Simulation summary

Crystal; Symmetry; System; Theory; Remark; Result
adsorbate-free β-Ga2O3(010); -; reaction Ga* + 3 HCl(g) + TMEDA(g) → Ga vacancy holding 3 H + GaCl3(TMEDA)(g) (TMEDA = tetramethylethylenediamine) at a top Ga atom (originally bonded to 3 O), 1.37 nm² cell; rev-vdW-DF2//r²SCAN+rVV10; "not checked against measurements; the surface is metastable, as it has a lower form"; overall reaction energy per atom removed -5.20 eV
reaction ReOF5(g) → ReF5(g) + O(g); -; -; B2GP-PLYP-D3(BJ)//ωB97X-D3(BJ); not checked against measurements; bond dissociation energy at 0 K 5.34 eV
van der Waals stack of 7 MoS2 sheets in the order AbA, BcB, CaC, AbA, BcB, CaC, AbA; -; sites lettered from the bottom, anions in capitals; HSE06-D3(BJ) on r²SCAN+rVV10 geometries; not checked against measurements; "electrostatic potential step (vacuum above minus below) -308.7 mV; out-of-plane 2D polarization (positive upward) -2.733 pC/m"
isolated system of one neutral bromine atom and one neutral rubidium atom; -; lowest electronic state found, relative to the separate atoms; scalar-relativistic r²SCAN; not checked against measurements; "interaction energy (0.3 Å apart) 8285.7 eV; interaction energy (0.35 Å apart) 5607.3 eV; interaction energy (0.4 Å apart) 3887.8 eV; interaction energy (0.45 Å apart) 2785.8 eV; interaction energy (0.5 Å apart) 2071.0 eV; interaction energy (0.6 Å apart) 1138.1 eV"
gas-phase reaction e + MnF3 → MnF2 + F⁺ + 2e; -; -; PBE0-D3(BJ)//ωB97X-D3(BJ); not checked against measurements; thermochemical threshold energy at 0 K 20.53 eV
4H-CSi; -; F atom occupying a C lattice site, on the quasi-cubic site of C, net spin 1 μB at charge +2 and 0 μB at charge +1; DD-r²SCAN; "one charge is never the lowest (negative U); such values missed their lab check"; "relaxation energy (charge +2, from the geometry of charge +1) 1.05 eV; Huang Rhys factor (charge +2, from the geometry of charge +1) 34; effective phonon energy (charge +2, along the +2/+1 configuration coordinate) 29 meV; relaxation energy (charge +1, from the geometry of charge +2) 0.72 eV; Huang Rhys factor (charge +1, from the geometry of charge +2) 20; effective phonon energy (charge +1, along the +2/+1 configuration coordinate) 34 meV"
migration of atomic nitrogen out toward the stepped (211) face of iridium; -; 1.4 N atoms/nm², from its most stable site up to 2.15 Å deep to that on the surface; r²SCAN+rVV10 on rescaled rev-vdW-DF2 geometries; -; overall barrier (without zero-point energy) 0.16 eV
(001)-oriented polar orthorhombic Hf0.5Zr0.5O2 (space group Pca2_1) between short-circuited (110)-oriented tungsten electrodes; -; 8 cation planes thick, ordered alloy, bcc W strained to fit the film, abrupt single-domain model, polarization counted from cubic fluorite, with Ta in place of all the outermost cations and 1/2 O added for each outermost cation at its top interface, polarized toward the top interface; RPBE on r²SCAN+rVV10 geometries; the same calculation in HSE06 missed its lab check; "electron barrier (interface that the polarization points away from) 1.37 eV; electron barrier (interface that the polarization points toward) 1.03 eV; hole barrier (interface that the polarization points away from) 2.79 eV; hole barrier (interface that the polarization points toward) 3.12 eV"
substitutional Cu on the Zr site in freestanding 1T-ZrS2 monolayer; -; -; HSE06 hybrid DFT; such sites, shapes and spins missed their lab check; net spin moment (charge -2) 1 μB
amorphous mixed oxide of indium, gallium and zinc in the atomic proportions 2:3:1; -; "O atom (bonded to 1 In, 1 Ga and 2 Zn; to 1 In, 1 Ga and 1 Zn without the defect; 2.85 Å from the defect) at an O vacancy (charge +2; the missing O was bonded to 2 Ga and 1 Zn; nearest metals Zn at 1.6 Å, Ga at 2.4 Å, Ga at 2.7 Å, Zn at 3.5 Å and Ga at 3.5 Å)"; HSE06 on r²SCAN geometries; "such values missed their lab check; a learned potential made the glass"; quadrupole coupling C_Q of ¹⁷O -1.58 MHz
first transition state in the aqueous cleavage of the Si-N bond of Si(NH2)2F-NHSiH3 (a cluster model of silicon nitride) by F⁻; -; "1 further explicit water, etchant at 1 mol/L, associative path; at this point: Si-F forms"; B3LYP-D4/C-PCM; -; "Si-N distance (bond to the leaving group) 1.717 Å; magnitude of the imaginary frequency 95 cm-1; Si-F distance (forming bond) 2.636 Å; angle between the forming bond and the bond to the leaving group 75 degrees"
bare Ru(0001) surface versus a methylated amorphous SiO2 surface used to model SiOCH, with 2.8 Si-CH3 and 1.4 OH per nm²; -; "initial uptake of bis(ethylcyclopentadienyl)ruthenium after the inhibitor butylamine (100 Pa; a full layer wherever it stays), precursor at 10 Pa"; transition-state theory on rev-vdW-DF2//r²SCAN+rVV10 (no better than guessing on published processes); "this method missed its lab check on sticking probabilities; first steps on ideal surfaces, not a film's selectivity; one patch of a glass that a learned potential made; the slab may have a lower form; this approach missed its lab check on selectivity; uptake on Ru(0001) is rough; uptake on SiOCH may be too high"; "log10 of the uptake rate on Ru(0001) over that on SiOCH (250 °C) 10.7; log10 of the uptake rate on Ru(0001) over that on SiOCH (350 °C) 8.3"
SiH3(NMe2) adsorbed on fluorinated bixbyite Y2O3(111), with 3.1 bridging F per nm²; -; coverage 0.52 per nm², intact; r²SCAN+rVV10; -; "deformation energy of the surface 0.58 eV; deformation energy of the adsorbate 2.02 eV; interaction energy of the deformed adsorbate and surface -4.08 eV; nonlocal dispersion term of the adsorption energy -0.43 eV"
amorphous mixed oxide of indium, gallium and zinc in the atomic proportions 1:1:2; -; hydroxyl's O at interstitial H (charge +1); LAK with a full core hole on r²SCAN geometries; "such values missed their lab check; a learned potential made the glass; some sites include a lasting rearrangement of the glass"; "centroid of the O K-edge absorption (over 528 to 548 eV, with 1 eV broadening, calibrated to ZnO's measured peak, mean over the 4 sites where it's bonded to 2 In and 1 Zn) 539.09 eV; centroid of the O K-edge absorption (over 528 to 548 eV, with 1 eV broadening, calibrated to ZnO's measured peak, mean over the 3 sites where it's bonded to 1 In and 2 Zn) 539.24 eV; shift of the onset of the O K-edge absorption (relative to the same atom without the defect, mean over 16 sites) 1.92 eV; shift of the onset of the O K-edge absorption (relative to the same atom without the defect, lowest of 16 sites) 1.42 eV; shift of the onset of the O K-edge absorption (relative to the same atom without the defect, highest of 16 sites) 2.30 eV; scatter (1σ) of the shift of the onset of the O K-edge absorption (over 16 sites) 0.30 eV"
amorphous Si3N4 film surface with NH2 and NH site densities of 4.3 and 4.3 nm⁻², respectively; -; "reaction N-H* + HfCpCl3 → N-Hf(C5H5)Cl2* + HCl (HfCpCl3 = trichloro(cyclopentadienyl)hafnium) at a full inhibitor layer of acetylacetone (enol) (bound by Hacac + NH2* → C5H7O2* + NH3; 3.4 per nm²), 1.16 nm² cell, gas at 10 Pa"; transition-state theory on optB88-vdW//r²SCAN+rVV10; "not checked against measurements; from a constrained structure, not a true saddle; its edge-sharing tetrahedra may be unusually reactive; one patch of a glass that a learned potential made; the slab has a lower form; with estimated vibrations"; log10 of the rate constant of the reaction from the adsorbed state in s⁻¹ (250 °C) -45.5
OH-terminated amorphous InGaZnO4 (6.9 OH/nm²); -; reaction O-H* + Ti(NMe2)4 → O-Ti(NMe2)3* + HNMe2 (first ligand exchange), 1.16 nm² cell; RPBE//r²SCAN+rVV10; "not checked against measurements; one patch of a glass that a learned potential made; other bonds change too"; "reaction energy (from the separated reactants to the separated products) -0.71 eV; reaction energy (from the separated reactants to the adsorbed products, before desorption) -0.09 eV; desorption energy of the gaseous product -0.63 eV"
alpha-quartz O2Si; No. 154; N interstitial, in its lowest form at each charge; DD-r²SCAN; not checked against measurements; "relaxation volume (charge +1, Fermi level at the valence band top) 8.5 Å³; relaxation volume (charge +1, Fermi level at the conduction band bottom) 29.1 Å³; slope of the formation energy with tensile biaxial strain in the (001) plane (charge +1, Fermi level at the valence band top) -30 meV/%; slope of the formation energy with tensile strain under uniaxial stress along [100] (charge +1, Fermi level at the valence band top, minimum over orientations) -25 meV/%; slope of the formation energy with tensile strain under uniaxial stress along [100] (charge +1, Fermi level at the valence band top, maximum over orientations) 0 meV/%"
AlNi; No. 221; vacancy-assisted Pt migration, on Ni's site, paired with a vacancy of Ni, rich limits set by the pure elements or spontaneous vacancies, ignoring other compounds; RPBE on r²SCAN geometries; "the same calculation in r2SCAN missed its lab check; diffusion in real samples may be far faster"; "activation energy of diffusion with equilibrium vacancies (Ni-rich) 3.57 eV; activation energy of diffusion with equilibrium vacancies (Al-rich) 2.53 eV"
isolated Al adatom on TiN(111) with O adsorbed at full coverage on the would-be N sites of the next layer; -; -; r²SCAN+rVV10; "this method missed its lab check on metal adatoms; an idealized termination"; adsorption energy from the free atom (negative if bound) -3.733 eV
splitting of chemisorbed SiH2Br into adsorbed SiH2 and a bromine adatom on Si-terminated TaSi2(10-12); -; -; optB88-vdW//rev-vdW-DF2; the same calculation in rev-vdW-DF2 missed its lab check; activation barrier from the adsorbed reactant 0.10 eV
aqueous-phase [Fe(C6H5O3)(H2O)4]2+; -; "octahedral, sextet, ligand bound by 1 carbonyl O and 1 phenolic O; ligand, in any protonation state: maltolate"; B3LYP-D4/C-PCM with no outer waters; -; "bond length from Fe to the ligand's phenolic O 1.932 Å; bond length from Fe to the ligand's carbonyl O 2.043 Å; shortest bond length from Fe to water 2.089 Å; longest bond length from Fe to water 2.102 Å"
rhombohedral FOY; No. 166; Ta atom occupying an Y lattice site, in the growth that favours it most, with chemical potentials relative to the elements of 0 eV for Ta and -3.03 eV for Y; r²SCAN with HSE06 band edges; not checked against measurements; "formation energy with Fermi level at valence band top (charge +2) -6.64 eV; formation energy with Fermi level at valence band top (charge +1) -2.09 eV; formation energy with Fermi level at valence band top (charge 0) 2.87 eV; formation energy with Fermi level at valence band top (charge -1) 8.94 eV; formation energy with Fermi level at valence band top (charge -2) 14.96 eV; formation energy with Fermi level at valence band top (charge -3) 21.17 eV"
N_O defect in a-In-Ga-O (In/Ga = 1/1); -; Fermi level at the conduction band minimum, against ½N2 and ½O2; HISS; "a learned potential made the glass; not checked against measurements, and a related check on crystals missed; a single hole may be bound too weakly"; standard deviation over sites of the formation energy (charge 0) 0.18 eV
clean GaP(110); -; reaction Mg (adatom) + Ga (top layer) → Mg (top layer) + Ga (adatom) (an adatom's exchange into the top layer), 1.25 nm² cell; r²SCAN+rVV10; not checked against measurements; "activation barrier 1.25 eV; reverse barrier (from an intermediate) 1.17 eV"